Calculated properties

At the r²SCAN+rVV10 level, InGaS [P21/c] shows a mean atomic volume of 23.4 Å^3/atom.